[r²SCAN+rVV10] UB12 (Fm-3m): density of states within about 0.4 eV of the Fermi level = 0.266 states/eV per atom
[DFT-PBEsol] BaPdSn(001) (#198), 10.6 Å thick film: mean distance to the nearest neighbour = 2.747 Å, distance between the film's outermost nuclei = 8.959 Å, shortest distance between two atoms = 2.581 Å
[MACE-MPA-0 (machine-learned potential)] LiCeCu2P2 (P-3m1), (11-20) surface, 5.9 Å film: surface energy = 1.09 J/m²
[DFT-HSE06] VPd9Zn2 (#123), neutral vanadium antisite on the zinc site, periodic cell with 48 atoms: density of states within about 0.4 eV of the Fermi level = 0.541 states/eV per atom
[DFT-r2SCAN] TiV2WN2(100) (#44), 7.9 Å thick film: surface energy = 2.15 J/m²
[optB86b-vdW] Mg3GaAlN4 (#9), neutral v_{Mg} (site 1 of 3), periodic cell with 36 atoms (remark: doubtful: the moment doesn't fit the electron count, so bands are partly filled on this k-mesh): net spin moment of the cell = 0.741 μB, largest spin moment on one atom = 0.083 μB
[PET-OMat-S (machine-learned potential)] Rh5Co (#164): shear modulus (Hill average) = 133.2 GPa, Young's modulus (Hill average) = 331.6 GPa, elastic constant C11 = 422.0 GPa, elastic constant C12 = 127.3 GPa, elastic constant C13 = 106.1 GPa, elastic constant C33 = 425.2 GPa
[TASK] SrCaGe (P4/nmm), (100) surface, 7.3 Å film: electron affinity = 1.84 eV
[optB88-vdW] LuPtSn (P31m), neutral Pt-on-Sn antisite, 27-atom cell, from the pure elements (remark: doubtful: it includes the strain energy of another functional's geometry): defect formation energy = -0.46 eV
[DFT-PBEsol] Zr2Pt2Ga (#15) (remark: without LO-TO splitting): top optical phonon = 240 cm⁻¹
[DFT-HSE06] Pd8AgZn2 (#12): calculated band gap = 0.00 eV
[PET-MAD-S 1.6 (machine-learned potential)] SrPdAuSn2 (#129) (remark: without LO-TO splitting): top optical phonon = 183 cm⁻¹
[SevenNet-l3i5 (machine-learned potential)] KNO2 (#14): energy of formation = -0.97 eV per atom [measured: KNO2 (phase not stated): formation enthalpy = -88.5 kcal/mol (298 K)]
[PET-MAD-S 1.6 (machine-learned potential)] Sc3AsSe2 (#12): shear modulus (Hill average) = 48.86 GPa, Young's modulus (Hill average) = 122.2 GPa, Poisson's ratio (Hill average) = 0.251, longitudinal speed of sound in a polycrystal = 5.439 km/s, transverse speed of sound in a polycrystal = 3.136 km/s, elastic Debye temperature = 378.9 K
[DFT-HSE06] MgTi4O8 (F-43m), (001) surface, 4.2 Å film: work function = 2.92 eV
[r²SCAN+SOC] TaGe (#198), Sn_{Ge}, 1/16 substitution (remark: doubtful: it includes the strain energy of another functional's geometry): substitution energy = 0.98 eV
[DFT-PBEsol] Bi2P2TeS (Pmn21): energy of formation = -0.01 eV per atom
[DFT-PBEsol] ZrCo2Ni4 (I4/mmm), (101) surface, 11.0 Å film: net moment = 0.59 μB per atom
[DFT (LDA)] Cd3Zn3S4Se2 (#115), neutral v_{Zn} (next to 2 S and 2 Se), periodic cell with 24 atoms (remark: doubtful: the moment doesn't fit the electron count, so bands are partly filled on this k-mesh): net spin moment of the cell = 0.560 μB, largest spin moment on one atom = 0.134 μB
[DFT-r2SCAN] chalcopyrite CdSnP2, Sc_{Cd}, 1/8 substitution: lattice constant a = 5.949 Å, lattice constant c = 11.61 Å, mean distance from the doped site to its 4 nearest neighbours = 2.559 Å, change in volume per atom = 0.656 %
[BLYP] TaNb2Al (P4/mmm): density of states within about 0.4 eV of the Fermi level = 0.731 states/eV per atom
[DFT-r2SCAN] ordered Mg0.5Zn0.5SiO3 (#15), In_{Zn}, 1/4 substitution: net spin moment of the cell = 1 μB, largest spin moment on one atom = 0.245 μB
[rVV10] WVS3Te (#156), As_{S} (site 5 of 6), 1/18 substitution: density of states within about 0.4 eV of the Fermi level = 0.371 states/eV per atom, spin polarisation near the Fermi level = -13.12 %, net spin moment of the cell = 2.441 μB, largest spin moment on one atom = 0.692 μB
[r²SCAN+D3(BJ)] ordered ReSe0.5Te1.5 (#2), two-dimensional crystal, 1 monolayer: electron affinity = 3.83 eV